DFT results

Formula, Symmetry, System, Functional, Remark, Result
HfZrO4, #7, "+2.25% strain along the [001] axis, no transverse cell relaxation", HSE06@PBE, -, theoretical bandgap 5.75 eV
hexagonal-diamond Ge, P63/mmc, -, r²SCAN, doubtful: the gap is so narrow that the bands may be crossed or inverted, theoretical E_g (direct) 0.092 eV
AgCoO2, R-3m, -, revPBE, doubtful: the cell is unstable against strain in DFT, single-crystal elastic constant C11 272.1 GPa; single-crystal elastic constant C12 101.8 GPa; single-crystal elastic constant C13 68.71 GPa; single-crystal elastic constant C33 118.9 GPa; single-crystal elastic constant C44 -9.75 GPa
Ca2SrP2O8, #166, [0001] axis strained uniaxially by +3.6%, r²SCAN, doubtful, hole effective mass m_h* harmonically averaged over directions 2.038 m_0
Ca4ZnO5, #139, -, PET-OMat-S (machine-learned potential), -, volume 13.5 Å^3/atom
TiTaWCo9, P3m1, -1.2% uniaxial strain along [0001], r²SCAN, -, length of lattice vector a 5.058 Å; c 6.105 Å; density ρ 11.58 g/cm^3; mean NN distance 2.489 Å; minimum distance from Co to its nearest neighbors 2.482 Å; largest Co–ligand distance in the first coordination shell 2.550 Å
NbMo, #65, -, LAK, -, volume 17.5 Å^3/atom
Ge3Si3N8, #174, under biaxial strain of -2% in the (0001) plane, GGA-PBEsol, -, length of lattice vector a 7.677 Å; c 3.022 Å; density ρ 4.459 g/cm^3; mean NN distance 1.748 Å; minimum distance from Ge to its nearest neighbors 1.808 Å; largest Ge–ligand distance in the first coordination shell 1.835 Å